Computed values

CrB-type YCo / r²SCAN / lowest zone-center optical phonon frequency (negative if imaginary) 92.77 cm-1
InGaBP3 (P63mc), -1% biaxial strain in the (0001) plane / GGA-PBEsol / lowest zone-center optical phonon frequency (negative if imaginary) 38.45 cm-1